Simulation summary

## monoclinic ZrHf5N6 (space group C2/m)
AM05 results
density of states within about 0.4 eV of the Fermi level: 0.277 states/eV per atom

## Y2InN3 (space group P-3m1), on the lattice of Sc2InN3
DFT (r2SCAN) results
bulk modulus: 337 GPa

## W2Mo2S5Se3, two-dimensional structure
DFT (r2SCAN) results
remark: doubtful
hole mass (harmonic mean over directions): 2.852 m_e

## cubic Al3Fe (space group Pm-3m), (110) plane strained biaxially by -1.2%
MEAM (force field) results
energy relative to the unstrained cell: 2.005 meV/atom
mean in-plane stress, positive in tension: -1.837 GPa

## ScRe5Sn2C2 (space group I4/mmm)
PET-OMat-S (machine-learned potential) results
bulk modulus: 229 GPa

## orthorhombic Sn2MgO3 (space group Cmme)
DFT-LDA results
energy of formation: -1.7 eV per atom

## trigonal Ga3NAs2 (space group P3m1), +0.5% [0001] uniaxial strain
DFT (PBE) results
calculated band gap: 0.0 eV

## monoclinic Hf3C2N (space group C2/m), (010) plane strained biaxially by +1.5%
DFT (r2SCAN) results
calculated band gap: 0.0 eV

## Mn3AgZn4 (space group Cmmm)
SevenNet-l3i5 (machine-learned potential) results
remark: without LO-TO splitting
top optical phonon: 243 cm⁻¹

## rhombohedral ordered Hg0.5Zn0.5Te (space group R3m), (0001) plane strained biaxially by +1.2%
Stillinger-Weber (force field) results
energy relative to the unstrained cell: 2.378 meV/atom
mean in-plane stress, positive in tension: 1.018 GPa

## rock salt PtH
AM05 results
remark: doubtful: the cell is unstable against strain in DFT
bulk modulus: 254 GPa

## orthorhombic Ti8BiO7 (space group Cmmm), (001) plane strained biaxially by +2.4%
DFT (PBE) results
remark: doubtful
energy relative to the unstrained cell: 13.16 meV/atom